Calculated properties

Q: What does DFT (LDA) give for polar orthorhombic (Pca21) HfO2 with Sc on 6.25% of the cation sites and compensating vacancies on 1.56% of the O sites (clamped to the polar phase's (001) plane at +1% biaxial strain, in its own lowest orientation, one quasi-random Hf30Sc2O63 cell) (remark: not checked against measurements)?
A: The shortest lattice parameter of the pseudocubic cell is 4.950 angstrom, the intermediate pseudocubic lattice parameter is 5.027 angstrom and the long-axis lattice parameter of the pseudocubic cell is 5.226 angstrom.

Q: What does DFT (r2SCAN) give for non-polar orthorhombic (Pbcn) Hf0.5Zr0.5O2 with C on 3.12% of the anion sites and compensating vacancies on 3.12% of the O sites (stress-free, one quasi-random Hf16Zr16C2O60 cell) (remark: not checked against measurements)?
A: The shortest lattice parameter of the pseudocubic cell is 4.941 angstrom, the intermediate pseudocubic lattice parameter is 5.215 angstrom and the long-axis lattice parameter of the pseudocubic cell is 5.728 angstrom.

Q: What does r2SCAN+rVV10 give for centrosymmetric orthorhombic (Pbcn) Hf0.5Zr0.5O2 with Ba dopants on 6.25% and W dopants on 6.25% of the metal sites (stress-free, one quasi-random Hf14Zr14Ba2W2O64 cell) (remark: not checked against measurements)?
A: The shortest lattice parameter of the pseudocubic cell is 5.017 angstrom, the intermediate pseudocubic lattice parameter is 5.170 angstrom and the long-axis lattice parameter of the pseudocubic cell is 5.632 angstrom.

Q: What does DFT (LDA) give for tetragonal (P42/nmc) Hf0.5Zr0.5O2 co-doped with 3.12 at.% Ca and 6.25 at.% Ta (cation basis) (stress-free, one quasi-random Zr15Hf14Ta2CaO64 cell) (remark: not checked against measurements; the tetragonal cell is distorted, and is tetragonal only on average)?
A: The shortest lattice parameter of the pseudocubic cell is 5.039 angstrom, the intermediate pseudocubic lattice parameter is 5.049 angstrom and the long-axis lattice parameter of the pseudocubic cell is 5.096 angstrom.

Q: What does DFT (LDA) give for polar orthorhombic Hf0.5Zr0.5O2 (space group 29) with cation-site Ba at 3.12% and compensating O vacancies on 1.56% of the O sublattice (clamped to the polar phase's (001) plane at -1% biaxial strain, in its own lowest orientation, one quasi-random Zr16Hf15BaO63 cell) (remark: not checked against measurements)?
A: The shortest lattice parameter of the pseudocubic cell is 4.949 angstrom, the intermediate pseudocubic lattice parameter is 5.076 angstrom and the long-axis lattice parameter of the pseudocubic cell is 5.165 angstrom.

Q: What does r2SCAN+rVV10 give for polar orthorhombic HfO2 (space group 29) with cation-site Gd at 6.25% and compensating O vacancies on 1.56% of the O sublattice (clamped to the polar phase's (111) plane at +2% biaxial strain, in its own lowest orientation, one quasi-random Hf30Gd2O63 cell) (remark: not checked against measurements)?
A: The shortest lattice parameter of the pseudocubic cell is 5.081 angstrom, the intermediate pseudocubic lattice parameter is 5.110 angstrom and the long-axis lattice parameter of the pseudocubic cell is 5.293 angstrom.

Q: What does DFT (r2SCAN) give for Gd-doped antipolar orthorhombic Pbca HfO2 with 12.5% Gd on the cation sites and 3.12% charge-compensating O vacancies on the O sites (clamped to the polar phase's (111) plane at +2% biaxial strain, in its own lowest orientation, one quasi-random Hf28Gd4O62 cell) (remark: not checked against measurements)?
A: The shortest lattice parameter of the pseudocubic cell is 5.115 angstrom, the intermediate pseudocubic lattice parameter is 5.172 angstrom and the long-axis lattice parameter of the pseudocubic cell is 5.282 angstrom.

Task: estimate the DFT (PBEsol) result for centrosymmetric orthorhombic (Pbcn) HfO2 with Sr dopants on 6.25% and Ta dopants on 12.5% of the metal sites (stress-free, one quasi-random Hf26Ta4Sr2O64 cell) (remark: not checked against measurements).
Answer: shortest lattice parameter of the pseudocubic cell 4.941 angstrom, intermediate pseudocubic lattice parameter 5.194 angstrom and long-axis lattice parameter of the pseudocubic cell 5.650 angstrom

Task: estimate the DFT (LDA) result for Pbca HfO2 doped with 6.25% La on the cation sublattice, with 1.56% charge-compensating plus 1.56% uncompensated vacancies on the O sublattice (stress-free, one quasi-random Hf30La2O62 cell) (remark: not checked against measurements).
Answer: shortest lattice parameter of the pseudocubic cell 4.969 angstrom, intermediate pseudocubic lattice parameter 5.037 angstrom and long-axis lattice parameter of the pseudocubic cell 5.200 angstrom

Task: estimate the DFT (PBEsol) result for Pbca ZrO2 doped with 6.25% La on the cation sublattice, with 1.56% charge-compensating plus 3.12% uncompensated vacancies on the O sublattice (stress-free, one quasi-random Zr30La2O61 cell) (remark: not checked against measurements).
Answer: shortest lattice parameter of the pseudocubic cell 5.038 angstrom, intermediate pseudocubic lattice parameter 5.100 angstrom and long-axis lattice parameter of the pseudocubic cell 5.271 angstrom

Task: estimate the DFT (r2SCAN) result for antipolar orthorhombic ZrO2 (Pbca) with 3.12 cat.% La, 3.12 cat.% Sc and charge-compensating oxygen vacancies (1.56% of O sites) (stress-free, one quasi-random Zr30LaScO63 cell) (remark: not checked against measurements).
Answer: shortest lattice parameter of the pseudocubic cell 5.053 angstrom, intermediate pseudocubic lattice parameter 5.122 angstrom and long-axis lattice parameter of the pseudocubic cell 5.279 angstrom

Task: estimate the DFT (LDA) result for tetragonal (P42/nmc) HfO2 with Y on 6.25% of the cation sites and H on 3.12% of the anion sites (stress-free, one quasi-random Hf30Y2O62H2 cell) (remark: not checked against measurements).
Answer: shortest lattice parameter of the pseudocubic cell 5.014 angstrom, intermediate pseudocubic lattice parameter 5.025 angstrom and long-axis lattice parameter of the pseudocubic cell 5.094 angstrom

Task: estimate the DFT (LDA) result for monoclinic (P21/c) ZrO2 with Zn on 6.25% of the cation sites and Mo on 6.25% of the cation sites (stress-free, one quasi-random Zr28Zn2Mo2O64 cell) (remark: not checked against measurements).
Answer: shortest lattice parameter of the pseudocubic cell 5.065 angstrom, intermediate pseudocubic lattice parameter 5.161 angstrom and long-axis lattice parameter of the pseudocubic cell 5.217 angstrom

Q: What does DFT (r2SCAN) give for Nd-doped antipolar orthorhombic Pbca HfO2 with 6.25% Nd on the cation sites and 1.56% charge-compensating O vacancies on the O sites (clamped to the polar phase's (001) plane at -2% biaxial strain, in its own lowest orientation, one quasi-random Hf30Nd2O63 cell) (remark: not checked against measurements)?
A: The shortest lattice parameter of the pseudocubic cell is 4.953 angstrom, the intermediate pseudocubic lattice parameter is 5.169 angstrom and the long-axis lattice parameter of the pseudocubic cell is 5.267 angstrom.

Task: estimate the DFT (PBEsol) result for vacancy-compensated, anion-doped Pca2₁ HfO2 with N on 3.12% of anion sites and 1.56% of O sites empty (clamped to the polar phase's (111) plane at -2% biaxial strain, in its own lowest orientation, Hf32O61N2 cell) (remark: not checked against measurements).
Answer: shortest lattice parameter of the pseudocubic cell 4.995 angstrom, intermediate pseudocubic lattice parameter 5.021 angstrom and long-axis lattice parameter of the pseudocubic cell 5.188 angstrom

Task: estimate the DFT (PBEsol) result for Ti-doped monoclinic Hf0.5Zr0.5O2 (P21/c) with 12.5% of cation sites substituted (clamped to the polar phase's (111) plane at -2% biaxial strain, in its own lowest orientation, one quasi-random Hf14Zr14Ti4O64 cell) (remark: not checked against measurements; the monoclinic phase is strongly distorted).
Answer: shortest lattice parameter of the pseudocubic cell 5.012 angstrom, intermediate pseudocubic lattice parameter 5.114 angstrom and long-axis lattice parameter of the pseudocubic cell 5.327 angstrom

Q: What does DFT (LDA) give for tetragonal (P42/nmc) Hf0.5Zr0.5O2 with Ge on 6.25% of the cation sites and Ce on 6.25% of the cation sites (stress-free, one quasi-random Hf14Zr14Ge2Ce2O64 cell) (remark: not checked against measurements)?
A: The shortest lattice parameter of the pseudocubic cell is 5.040 angstrom, the intermediate pseudocubic lattice parameter is 5.065 angstrom and the long-axis lattice parameter of the pseudocubic cell is 5.072 angstrom.

Task: estimate the hybrid DFT (HSE06) result for tetragonal P42/nmc Hf0.5Zr0.5O2 with Sc substituting 6.25% of the cation sites and Cl substituting 3.12% of the anion sites (stress-free, one quasi-random Hf15Zr15Sc2O62Cl2 cell) (remark: not checked against measurements; the tetragonal cell is distorted, and is tetragonal only on average).
Answer: shortest lattice parameter of the pseudocubic cell 5.117 angstrom, intermediate pseudocubic lattice parameter 5.131 angstrom and long-axis lattice parameter of the pseudocubic cell 5.263 angstrom

Task: estimate the DFT (r2SCAN) result for antipolar orthorhombic (Pbca) ZrO2 with Mg on 3.12% of the cation sites, compensating vacancies on 1.56% of the O sites and uncompensated vacancies on 3.12% of the O sites (stress-free, one quasi-random Zr31MgO61 cell) (remark: not checked against measurements).
Answer: shortest lattice parameter of the pseudocubic cell 5.044 angstrom, intermediate pseudocubic lattice parameter 5.089 angstrom and long-axis lattice parameter of the pseudocubic cell 5.255 angstrom

Task: estimate the DFT (LDA) result for polar orthorhombic (Pca21) Hf0.5Zr0.5O2 (clamped to the polar phase's (011) plane at -2% biaxial strain, in its own lowest orientation, one quasi-random Hf16Zr16O64 cell) (remark: not checked against measurements).
Answer: shortest lattice parameter of the pseudocubic cell 5.006 angstrom, intermediate pseudocubic lattice parameter 5.007 angstrom and long-axis lattice parameter of the pseudocubic cell 5.094 angstrom

Q: What does DFT (LDA) give for antipolar orthorhombic (Pbca) HfO2 with Y on 6.25% of the cation sites and compensating vacancies on 1.56% of the O sites (clamped to the polar phase's (001) plane at 0% biaxial strain, in its own lowest orientation, one quasi-random Hf30Y2O63 cell) (remark: not checked against measurements)?
A: The shortest lattice parameter of the pseudocubic cell is 4.993 angstrom, the intermediate pseudocubic lattice parameter is 5.016 angstrom and the long-axis lattice parameter of the pseudocubic cell is 5.194 angstrom.

Q: What does hybrid DFT (HSE06) give for monoclinic ZrO2 (P21/c) alloyed with Ba and W at 3.12% and 3.12% of the metal sites, respectively (stress-free, one quasi-random Zr30BaWO64 cell) (remark: not checked against measurements)?
A: The shortest lattice parameter of the pseudocubic cell is 5.176 angstrom, the intermediate pseudocubic lattice parameter is 5.207 angstrom and the long-axis lattice parameter of the pseudocubic cell is 5.356 angstrom.

Q: What does DFT (PBEsol) give for non-polar orthorhombic (Pbcn) HfO2 with N on 1.56% of the anion sites and F on 1.56% of the anion sites (stress-free, Hf32O62NF cell) (remark: not checked against measurements)?
A: The shortest lattice parameter of the pseudocubic cell is 4.911 angstrom, the intermediate pseudocubic lattice parameter is 5.204 angstrom and the long-axis lattice parameter of the pseudocubic cell is 5.714 angstrom.

Task: estimate the r2SCAN+rVV10 result for tetragonal (P42/nmc) HfO2 co-doped with 12.5 at.% Y and 6.25 at.% W (cation basis) (stress-free, one quasi-random Hf26Y4W2O64 cell) (remark: not checked against measurements; the tetragonal cell is distorted, and is tetragonal only on average).
Answer: shortest lattice parameter of the pseudocubic cell 5.079 angstrom, intermediate pseudocubic lattice parameter 5.111 angstrom and long-axis lattice parameter of the pseudocubic cell 5.192 angstrom

Q: What does r2SCAN+rVV10 give for tetragonal (P42/nmc) Hf0.5Zr0.5O2 co-doped with 6.25 at.% Si and 6.25 at.% Ce (cation basis) (stress-free, one quasi-random Hf14Zr14Si2Ce2O64 cell) (remark: not checked against measurements; the tetragonal cell is distorted, and is tetragonal only on average)?
A: The shortest lattice parameter of the pseudocubic cell is 5.059 angstrom, the intermediate pseudocubic lattice parameter is 5.085 angstrom and the long-axis lattice parameter of the pseudocubic cell is 5.256 angstrom.

Q: What does r2SCAN+rVV10 give for centrosymmetric orthorhombic (Pbcn) HfO2 with Ca dopants on 6.25% and Nb dopants on 12.5% of the metal sites (stress-free, one quasi-random Hf26Nb4Ca2O64 cell) (remark: not checked against measurements)?
A: The shortest lattice parameter of the pseudocubic cell is 4.941 angstrom, the intermediate pseudocubic lattice parameter is 5.171 angstrom and the long-axis lattice parameter of the pseudocubic cell is 5.625 angstrom.

Task: estimate the r2SCAN+rVV10 result for Sn-doped monoclinic ZrO2 (P21/c) with 6.25% of cation sites substituted (clamped to the polar phase's (111) plane at -2% biaxial strain, in its own lowest orientation, one quasi-random Zr30Sn2O64 cell) (remark: not checked against measurements; the monoclinic phase is strongly distorted).
Answer: shortest lattice parameter of the pseudocubic cell 5.061 angstrom, intermediate pseudocubic lattice parameter 5.166 angstrom and long-axis lattice parameter of the pseudocubic cell 5.363 angstrom

Task: estimate the DFT (LDA) result for antipolar orthorhombic (Pbca) ZrO2 with Mg on 6.25% of the cation sites and Mo on 6.25% of the cation sites (stress-free, one quasi-random Zr28Mg2Mo2O64 cell) (remark: not checked against measurements).
Answer: shortest lattice parameter of the pseudocubic cell 4.963 angstrom, intermediate pseudocubic lattice parameter 5.017 angstrom and long-axis lattice parameter of the pseudocubic cell 5.187 angstrom

Q: What does DFT (r2SCAN) give for Hf0.5Zr0.5O2:Tb (18.8 cat%) in the monoclinic P21/c phase with compensating V_O on 4.69% of sites (stress-free, one quasi-random Hf13Zr13Tb6O61 cell) (remark: not checked against measurements)?
A: The shortest lattice parameter of the pseudocubic cell is 5.212 angstrom, the intermediate pseudocubic lattice parameter is 5.235 angstrom and the long-axis lattice parameter of the pseudocubic cell is 5.356 angstrom.

Task: estimate the DFT (r2SCAN) result for monoclinic ZrO2 (P21/c) alloyed with Ca and Ta at 6.25% and 12.5% of the metal sites, respectively (stress-free, one quasi-random Zr26Ta4Ca2O64 cell) (remark: not checked against measurements).
Answer: shortest lattice parameter of the pseudocubic cell 5.149 angstrom, intermediate pseudocubic lattice parameter 5.219 angstrom and long-axis lattice parameter of the pseudocubic cell 5.318 angstrom

Task: estimate the DFT (LDA) result for tetragonal (P42/nmc) ZrO2 with Ge on 6.25% of the cation sites and Ce on 6.25% of the cation sites (stress-free, one quasi-random Zr28Ge2Ce2O64 cell) (remark: not checked against measurements).
Answer: shortest lattice parameter of the pseudocubic cell 5.055 angstrom, intermediate pseudocubic lattice parameter 5.077 angstrom and long-axis lattice parameter of the pseudocubic cell 5.078 angstrom

Task: estimate the DFT (PBEsol) result for aluminum-doped tetragonal ZrO2 (space group P42/nmc) with Al on 12.5% of its cation sites and compensating vacancies on 3.12% of its O sites (clamped to the polar phase's (111) plane at +2% biaxial strain, in its own lowest orientation, one quasi-random Zr28Al4O62 cell) (remark: not checked against measurements; the tetragonal cell is distorted, and is tetragonal only on average).
Answer: shortest lattice parameter of the pseudocubic cell 5.072 angstrom, intermediate pseudocubic lattice parameter 5.091 angstrom and long-axis lattice parameter of the pseudocubic cell 5.214 angstrom